Simulation summary

With PBEsol, we obtain for Cd$_{2}$Hg$_{2}$S$_{5}$Zn (space group R3m, No. 160) (+1.5% biaxial strain in (0001), no Poisson relaxation) a theoretical minimum direct energy gap of 0.157 eV.
Calculations on YHBrI (space group P63mc) (at 1 GPa) with DD-PBE0 yield a theoretical minimum direct energy gap of 4.590 eV.
Calculations on CdGa$_{2}$Se$_{2}$Te$_{2}$ (space group C2, No. 5) with PBEsol+D3(BJ) yield a theoretical minimum direct energy gap of 1.046 eV.
With r2SCAN, we obtain for SiGe (space group Amm2) a theoretical minimum direct energy gap of 0.816 eV.
With B3PW91, we obtain for cubic BZO (space group Pm$\bar{3}$m, No. 221) a theoretical minimum direct energy gap of 5.210 eV. As measured, BaZrO3 (Pm-3m) has a smallest direct gap of 5.3 eV (cubic perovskite, Gamma-Gamma).
With r2SCAN, we obtain for GeSi$_{4}$Sn$_{3}$ (space group Pmm2, No. 25) (biaxial ε$_{∥}$ = -0.8%, (010) plane) a theoretical minimum direct energy gap of 0.167 eV.
Calculations on AlIrTiZn (space group F$\bar{4}$3m, No. 216) with rVV10 yield a theoretical minimum direct energy gap of 0.790 eV.
With HSE06, we obtain for Ba$_{2}$OP$_{2}$Sr$_{2}$ (space group I4/mmm, No. 139) (+2% biaxial strain in (001), no Poisson relaxation) a theoretical minimum direct energy gap of 1.326 eV, an E(ε) − E(0) of 8.692 meV/atom and a ⟨σ$_{∥}$⟩ (tension positive) of 2.335 GPa.